Computed values

crystal & symmetry & case & theory & remark & result \\
\hline
InAl$_7$N$_8$ & Cm & tungsten on the aluminum site (W$_{Al}$), ordered alloy, 4b site with 4 N nearest neighbors at an average distance of 1.90 Å, chemical potentials set to those of the pure elements & HSE06 & a hybrid suits this metal reservoir poorly; not checked against measurements & defect formation energy with E$_F$ halfway between the VBM and CBM 4.69 eV; most stable charge state with the Fermi level at midgap 1 e; formation energy at the VBM for charge state +3 -1.37 eV; formation energy at the VBM for charge state +2 0.20 eV; formation energy at the VBM for charge state +1 2.41 eV; formation energy at the VBM for charge state 0 6.05 eV \\
short-circuited RuO$_2$(110)/P4mm-BaTiO$_3$(001)/RuO$_2$(110) heterostructure with O-terminated RuO$_2$ at both interfaces & - & 11 cation planes thick, ending in TiO2, rutile RuO2 strained to fit the film, abrupt single-domain model & r2SCAN+rVV10 & the same calculation in HSE06 missed its lab check; sensitive to spin & n-type SBH (polarization away from the interface) 1.04 eV; n-type SBH (polarization into the interface) 1.04 eV; φ$_{Bp}$ at the interface where P points from the electrode into the film 1.15 eV; hole injection barrier at the electrode to which the polarization points 1.15 eV \\
4H-SiC & P6$_3$mc & complex of sulfur on the carbon site and antisite carbon on the silicon sublattice (S$_{C}$–C$_{Si}$), 4H polytype, charge state 0, point group Cs & r2SCAN & - & ⟨d(C–C)⟩ over 3 C neighbors of the defect C 1.623 Å; total spin magnetic moment 0 μB \\
Σ33 (225)[1-10] CSL symmetric tilt grain boundary in Cu (fcc) & - & - & PBEsol & not checked against measurements; the work of separation may be too high; may not be converged; may depend on the cell's size & W$_{sep}$ 3.28 J m⁻² \\
SiBrI$_3$ adsorbed on the Si-terminated (112) surface of tetragonal WSi$_2$ & - & - & optB88-vdW//rev-vdW-DF2 & the same calculation in rev-vdW-DF2 missed its lab check on binding energies; an adsorbate has partly split; some starts fell apart, so it may be short-lived & Gibbs free energy change on adsorption (harmonic) at 200 °C and 10 Pa -0.94 eV; Gibbs free energy change on adsorption (harmonic) at 300 °C and 10 Pa -0.69 eV; Gibbs free energy change on adsorption (harmonic) at 400 °C and 10 Pa -0.43 eV \\
amorphous In-Ga-Zn-O (In:Ga:Zn = 2:2:1) & - & O atom (neighbours Ga at 1.84 Å (which has 4 O), Zn at 1.92 Å (4 O), In at 2.20 Å (6 O)), pristine, quenched model 7 & r2SCAN & not checked against measurements; a learned potential made the glass & initial-state oxygen 1s core-electron binding energy minus its mean value in the film without defects -0.33 eV \\
HfSe$_2$ (top)/GaSe (bottom) bilayer with antiparallel orientation and AbbA BaC stacking & - & registry given bottom first, anions in caps, strained to a shared lattice constant a & LDA & not checked against measurements & E$_v$ vs. top-surface vacuum level -5.615 eV; E$_{CBM}$ − E$_{vac}$ (top side) -5.275 eV \\
single gas-phase pair of neutral Zn and Au atoms & - & lowest electronic state obtained, classical binary collision, repulsive part of the potential only, energy in the centre-of-mass frame & scalar-relativistic CCSD(T) & not checked against measurements & diffusion cross section at 100 eV 4.67 Å² \\